DFT (PBEsol) gives Pbca HfO$_{2}$ with 12.5% Ta on the cation sublattice and 3.12% of the cation sites left vacant for charge compensation (relaxed lattice parameters and positions (zero stress), one Hf$_{27}$Ta$_{4}$O$_{64}$ SQS, no configurational averaging) (remark: not checked against measurements) a ΔE vs. Pca2_1 of -18.0 meV per formula unit.

DFT (PBEsol) predicts that (Al,Ta)-codoped HfO$_{2}$ in the non-polar Pbcn phase, with Al on 6.25% and Ta on 6.25% of cation sites (relaxed lattice parameters and positions (zero stress), one Hf$_{28}$Al$_{2}$Ta$_{2}$O$_{64}$ SQS, no configurational averaging) (remark: not checked against measurements) has a ΔE vs. Pca2_1 of 25.3 meV per formula unit.

DFT (LDA) predicts that tetragonal (P42/nmc) Hf0.5Zr0.5O2 with Nb on 12.5% of the cation sites and N on 6.25% of the anion sites (stress-free, one quasi-random Hf14Zr14Nb4O60N4 cell) (remark: the same calculation in r2SCAN+rVV10 missed its lab check) has a ΔE vs. Pca2_1 of 45.6 meV per formula unit.

HSE06 on r2SCAN+rVV10 geometries predicts that 6.25 cat.% Sc-doped tetragonal Hf$_{0.5}$Zr$_{0.5}$O$_{2}$ (P42/nmc) with 1.56% compensating plus 3.12% uncompensated vacancies on the O sites (relaxed lattice parameters and positions (zero stress), one Hf$_{15}$Zr$_{15}$Sc$_{2}$O$_{61}$ SQS, no configurational averaging) (remark: the same calculation in r2SCAN+rVV10 missed its lab check) has a ΔE vs. Pca2_1 of 22.0 meV per formula unit.

DFT (PBEsol) gives antipolar orthorhombic (Pbca) HfO2 with Zr on 75% of the cation sites, with the dopants filling adjacent cation planes in turn, normal to the polar phase's a axis (stress-free, Zr24Hf8O64 cell) (remark: not checked against measurements) a ΔE vs. Pca2_1 of -12.6 meV per formula unit.

DFT (PBEsol) gives monoclinic (P21/c) Hf0.5Zr0.5O2 with Mg on 9.38% of the cation sites and compensating vacancies on 4.69% of the O sites (stress-free, one quasi-random Zr15Hf14Mg3O61 cell) (remark: not checked against measurements) a ΔE vs. Pca2_1 of -49.5 meV per formula unit.

HSE06 on r2SCAN+rVV10 geometries gives (Gd,Ta)-codoped Hf$_{0.5}$Zr$_{0.5}$O$_{2}$ in the non-polar Pbcn phase, with Gd on 6.25% and Ta on 6.25% of cation sites (relaxed lattice parameters and positions (zero stress), one Hf$_{14}$Zr$_{14}$Gd$_{2}$Ta$_{2}$O$_{64}$ SQS, no configurational averaging) (remark: not checked against measurements) a ΔE vs. Pca2_1 of 15.3 meV per formula unit.

HSE06 on r2SCAN+rVV10 geometries predicts that La+Ta co-substituted Hf$_{0.5}$Zr$_{0.5}$O$_{2}$ with the tetragonal P42/nmc structure (cation-site fractions: 6.25% La, 6.25% Ta) (relaxed lattice parameters and positions (zero stress), one Hf$_{14}$Zr$_{14}$La$_{2}$Ta$_{2}$O$_{64}$ SQS, no configurational averaging) (remark: the same calculation in r2SCAN+rVV10 missed its lab check) has a ΔE vs. Pca2_1 of 27.7 meV per formula unit.

r2SCAN+rVV10 gives Hf$_{0.5}$Zr$_{0.5}$O$_{2}$ in the tetragonal P42/nmc phase with 18.8% germanium substitution on the cation sublattice (relaxed lattice parameters and positions (zero stress), one Hf$_{13}$Zr$_{13}$Ge$_{6}$O$_{64}$ SQS, no configurational averaging) (remark: this method missed its lab check; the polar phase is strongly distorted; the tetragonal cell is distorted, and is tetragonal only on average) a ΔE vs. Pca2_1 of -38.0 meV per formula unit.

DFT (LDA) gives vacancy-compensated antipolar Pbca-ZrO$_{2}$ (6.25 cation% Gd, 3.12 cation% Ti, 1.56% of O sites vacant) (relaxed lattice parameters and positions (zero stress), one Zr$_{29}$Gd$_{2}$TiO$_{63}$ SQS, no configurational averaging) (remark: not checked against measurements) a ΔE vs. Pca2_1 of -7.7 meV per formula unit.

HSE06 on r2SCAN+rVV10 geometries predicts that (Al,Ta)-codoped Hf$_{0.5}$Zr$_{0.5}$O$_{2}$ in the non-polar Pbcn phase, with Al on 3.12% and Ta on 3.12% of cation sites (relaxed lattice parameters and positions (zero stress), one Hf$_{15}$Zr$_{15}$AlTaO$_{64}$ SQS, no configurational averaging) (remark: not checked against measurements) has a ΔE vs. Pca2_1 of -0.9 meV per formula unit.

DFT (r2SCAN) gives La+Mo co-substituted HfO$_{2}$ with the tetragonal P42/nmc structure (cation-site fractions: 12.5% La, 6.25% Mo) (relaxed lattice parameters and positions (zero stress), one Hf$_{26}$La$_{4}$Mo$_{2}$O$_{64}$ SQS, no configurational averaging) (remark: the same calculation in r2SCAN+rVV10 missed its lab check; the tetragonal cell is distorted, and is tetragonal only on average) a ΔE vs. Pca2_1 of -18.8 meV per formula unit.

HSE06 on r2SCAN+rVV10 geometries gives Fe-doped antipolar orthorhombic Pbca HfO$_{2}$ with 6.25% Fe on the cation sites and 1.56% charge-compensating O vacancies on the O sites (relaxed lattice parameters and positions (zero stress), one Hf$_{30}$Fe$_{2}$O$_{63}$ SQS, no configurational averaging) (remark: not checked against measurements) a ΔE vs. Pca2_1 of -6.4 meV per formula unit.

DFT (PBEsol) predicts that Co-doped antipolar orthorhombic Pbca HfO$_{2}$ with 3.12% Co on the cation sites and 1.56% charge-compensating O vacancies on the O sites (relaxed lattice parameters and positions (zero stress), one Hf$_{31}$CoO$_{63}$ SQS, no configurational averaging) (remark: not checked against measurements) has a ΔE vs. Pca2_1 of -13.5 meV per formula unit.

r2SCAN+rVV10 gives Hf$_{0.5}$Zr$_{0.5}$O$_{2}$:Sn (non-polar orthorhombic, Pbcn) with Sn at 6.25% of cation sites and 1.56% uncompensated vacancies on the O sites (relaxed lattice parameters and positions (zero stress), one Hf$_{15}$Zr$_{15}$Sn$_{2}$O$_{63}$ SQS, no configurational averaging) (remark: not checked against measurements) a ΔE vs. Pca2_1 of 74.2 meV per formula unit.

HSE06 on r2SCAN+rVV10 geometries predicts that tetragonal ZrO$_{2}$ (P42/nmc) whose cation sites are 12.5% Al and 6.25% Ge and whose O sites are 3.12% vacant for charge compensation (relaxed lattice parameters and positions (zero stress), one Zr$_{26}$Al$_{4}$Ge$_{2}$O$_{62}$ SQS, no configurational averaging) (remark: the same calculation in r2SCAN+rVV10 missed its lab check; the polar phase is strongly distorted; the tetragonal cell is distorted, and is tetragonal only on average) has a ΔE vs. Pca2_1 of -106.1 meV per formula unit.

DFT (PBEsol) predicts that In+Nb co-substituted ZrO$_{2}$ with the tetragonal P42/nmc structure (cation-site fractions: 12.5% In, 12.5% Nb) (relaxed lattice parameters and positions (zero stress), one Zr$_{24}$In$_{4}$Nb$_{4}$O$_{64}$ SQS, no configurational averaging) (remark: the same calculation in r2SCAN+rVV10 missed its lab check) has a ΔE vs. Pca2_1 of 20.5 meV per formula unit.

DFT (LDA) gives antipolar Pbca-Hf$_{0.5}$Zr$_{0.5}$O$_{2}$ with 3.12% of the host cations replaced by germanium (relaxed lattice parameters and positions (zero stress), one Zr$_{16}$Hf$_{15}$GeO$_{64}$ SQS, no configurational averaging) (remark: not checked against measurements) a ΔE vs. Pca2_1 of -5.5 meV per formula unit.

DFT (LDA) predicts that antipolar o-HfO$_{2}$ (Pbca) with 12.5% of cation sites occupied by Lu and 12.5% by Ta (relaxed lattice parameters and positions (zero stress), one Hf$_{24}$Lu$_{4}$Ta$_{4}$O$_{64}$ SQS, no configurational averaging) (remark: not checked against measurements) has a ΔE vs. Pca2_1 of -17.7 meV per formula unit.

HSE06 on r2SCAN+rVV10 geometries predicts that Dy-doped antipolar orthorhombic Pbca ZrO$_{2}$ with 6.25% Dy on the cation sites and 1.56% charge-compensating O vacancies on the O sites (relaxed lattice parameters and positions (zero stress), one Zr$_{30}$Dy$_{2}$O$_{63}$ SQS, no configurational averaging) (remark: not checked against measurements) has a ΔE vs. Pca2_1 of -2.6 meV per formula unit.

DFT (LDA) predicts that charge-compensated Dy-doped tetragonal HfO$_{2}$ (P42/nmc) with Dy on 6.25% of cation sites and vacancies on 1.56% of O sites (relaxed lattice parameters and positions (zero stress), one Hf$_{30}$Dy$_{2}$O$_{63}$ SQS, no configurational averaging) (remark: the same calculation in r2SCAN+rVV10 missed its lab check) has a ΔE vs. Pca2_1 of 25.5 meV per formula unit.

DFT (PBEsol) predicts that HfO$_{2}$ in the monoclinic P21/c phase with cation-site fractions of 12.5% Gd and 6.25% Ti and a compensating O-site vacancy fraction of 3.12% (relaxed lattice parameters and positions (zero stress), one Hf$_{26}$Gd$_{4}$Ti$_{2}$O$_{62}$ SQS, no configurational averaging) (remark: not checked against measurements; the polar phase is strongly distorted) has a ΔE vs. Pca2_1 of -30.7 meV per formula unit.

DFT (LDA) predicts that vacancy-compensated antipolar Pbca-Hf$_{0.5}$Zr$_{0.5}$O$_{2}$ (6.25 cation% Y, 6.25 cation% Gd, 3.12% of O sites vacant) (relaxed lattice parameters and positions (zero stress), one Hf$_{14}$Zr$_{14}$Y$_{2}$Gd$_{2}$O$_{62}$ SQS, no configurational averaging) (remark: not checked against measurements) has a ΔE vs. Pca2_1 of -2.3 meV per formula unit.

HSE06 on r2SCAN+rVV10 geometries gives antipolar Pbca-Hf$_{0.5}$Zr$_{0.5}$O$_{2}$ with 6.25% of the host cations replaced by silicon (relaxed lattice parameters and positions (zero stress), one Hf$_{15}$Zr$_{15}$Si$_{2}$O$_{64}$ SQS, no configurational averaging) (remark: not checked against measurements) a ΔE vs. Pca2_1 of 30.0 meV per formula unit.

r2SCAN+rVV10 gives Y/Nb co-substituted HfO$_{2}$ (monoclinic, P21/c) with cation fractions of 12.5% and 12.5%, respectively (relaxed lattice parameters and positions (zero stress), one Hf$_{24}$Y$_{4}$Nb$_{4}$O$_{64}$ SQS, no configurational averaging) (remark: not checked against measurements) a ΔE vs. Pca2_1 of -23.1 meV per formula unit.

r2SCAN+rVV10 gives non-polar orthorhombic HfO$_{2}$ (space group Pbcn) doped with 3.12 cat.% Ti (relaxed lattice parameters and positions (zero stress), one Hf$_{31}$TiO$_{64}$ SQS, no configurational averaging) (remark: not checked against measurements) a ΔE vs. Pca2_1 of 55.5 meV per formula unit.

DFT (r2SCAN) gives Y-doped antipolar orthorhombic Pbca Hf$_{0.5}$Zr$_{0.5}$O$_{2}$ with 18.8% Y on the cation sites and 4.69% charge-compensating O vacancies on the O sites (relaxed lattice parameters and positions (zero stress), one Hf$_{13}$Zr$_{13}$Y$_{6}$O$_{61}$ SQS, no configurational averaging) (remark: not checked against measurements; the polar phase is strongly distorted; a more distorted form of the stress-free polar phase is lower; the antipolar phase is strongly distorted; a more distorted form of the stress-free antipolar phase is lower) a ΔE vs. Pca2_1 of -21.7 meV per formula unit.

r2SCAN+rVV10 gives charge-compensated Cd-doped tetragonal ZrO$_{2}$ (P42/nmc) with Cd on 3.12% of cation sites and vacancies on 1.56% of O sites (relaxed lattice parameters and positions (zero stress), one Zr$_{31}$CdO$_{63}$ SQS, no configurational averaging) (remark: this method missed its lab check) a ΔE vs. Pca2_1 of 17.0 meV per formula unit.

DFT (r2SCAN) predicts that antipolar Pbca-Hf$_{0.5}$Zr$_{0.5}$O$_{2}$ with 12.5% of the host cations replaced by cerium (relaxed lattice parameters and positions (zero stress), one Hf$_{14}$Zr$_{14}$Ce$_{4}$O$_{64}$ SQS, no configurational averaging) (remark: not checked against measurements) has a ΔE vs. Pca2_1 of -3.2 meV per formula unit.

r2SCAN+rVV10 gives vacancy-compensated antipolar Pbca-Hf$_{0.5}$Zr$_{0.5}$O$_{2}$ (12.5 cation% La, 6.25 cation% Ce, 3.12% of O sites vacant) (relaxed lattice parameters and positions (zero stress), one Hf$_{13}$Zr$_{13}$La$_{4}$Ce$_{2}$O$_{62}$ SQS, no configurational averaging) (remark: not checked against measurements; the polar phase is strongly distorted; the antipolar phase is strongly distorted) a ΔE vs. Pca2_1 of 4.4 meV per formula unit.

DFT (PBEsol) predicts that Be-doped antipolar orthorhombic Pbca Hf$_{0.5}$Zr$_{0.5}$O$_{2}$ with 9.38% Be on the cation sites and 4.69% charge-compensating O vacancies on the O sites (relaxed lattice parameters and positions (zero stress), one Zr$_{15}$Hf$_{14}$Be$_{3}$O$_{61}$ SQS, no configurational averaging) (remark: not checked against measurements) has a ΔE vs. Pca2_1 of -16.8 meV per formula unit.

DFT (r2SCAN) predicts that La-doped antipolar orthorhombic Pbca ZrO$_{2}$ with 6.25% La on the cation sites and 1.56% charge-compensating O vacancies on the O sites (relaxed lattice parameters and positions (zero stress), one Zr$_{30}$La$_{2}$O$_{63}$ SQS, no configurational averaging) (remark: not checked against measurements) has a ΔE vs. Pca2_1 of -2.4 meV per formula unit.